Computed values

We ran r2SCAN+rVV10 on huntite-type yttrium gallium borate and found that its density is 4.64 g/cm³, its energy above competing phases is 10 meV/atom and its cohesive energy is 6.25 eV/atom.
When NaYS<sub>2</sub> (sodium yttrium sulfide) (R-3m) is calculated with r²SCAN, the lattice thermal conductivity in its best direction at 300 K by the Boltzmann equation in r2SCAN is 5.90 W/(m K).
We ran Boltzmann equation in r2SCAN+U on Fe2WO6 (P42/mnm) (temperature: 300) and found that its mean width of the phonons, as a share of their frequency, in r2SCAN+U at 300 K is 3.4 % and its share of the lattice thermal conductivity that is tunnelling between modes at 300 K by the Boltzmann equation in r2SCAN+U is 9.00 %.
We ran r2SCAN, of the electrons alone, at long wavelengths on GaS (gallium(II) sulfide) (R-3m) and found that its birefringence is 0.302 and its refractive index is 2.412. Experimentally, GaS (P63/mmc) has a refractive index of 2.715 (at 633 nm).
We ran HSE on Ga<sub>2</sub>Ge<sub>2</sub>O<sub>7</sub> (C2/c) and found that its calculated band gap is 4.9 eV.
When AgGaTeSe (Cc) is calculated with r2SCAN+rVV10, the density is 5.86 g/cm³, the energy above competing phases is 12 meV/atom and the cohesive energy is 3.25 eV/atom.
When NaPd<sub>2</sub>Te<sub>3</sub> (P-3m1) is calculated with r²SCAN, the energy of formation is -0.5 eV per atom.
When Ag<sub>3</sub>Te<sub>2</sub> (P-42<sub>1</sub>m) is calculated with HSE, the energy of formation is -0.1 eV per atom.
We ran r2SCAN+rVV10 on the (010) surface of Ca3Se2S (Cc) and found that its ionization potential is 5.2 eV.
We ran r²SCAN on O<sub>6</sub>SnSrTe (P312) and found that its lattice thermal conductivity along a at 300 K by the Boltzmann equation in r2SCAN is 9.95 W/(m K), its lattice thermal conductivity along b at 300 K by the Boltzmann equation in r2SCAN is 9.95 W/(m K), its lattice thermal conductivity along c at 300 K by the Boltzmann equation in r2SCAN is 4.36 W/(m K), its free path beyond which half of the heat is carried at 300 K by the Boltzmann equation in r2SCAN is 36.5 nm, its mean lattice thermal conductivity with one isotope of each element at 300 K by the Boltzmann equation in r2SCAN is 8.21 W/(m K) and its share of the heat-carrying phonons' scattering that is by four-phonon collisions at 300 K by the Boltzmann equation in r2SCAN is 5.1 %.
When BaSn<sub>5</sub> (P6/mmm) is calculated with r²SCAN, the volume is 30 Å³ per atom.
When Ru<sub>2</sub>ScZr (Fm-3m) is calculated with r2SCAN with the coupling to phonons, the Sommerfeld coefficient γ in r2SCAN, with any correction for spin-orbit coupling is 4.18 mJ/(mol K²).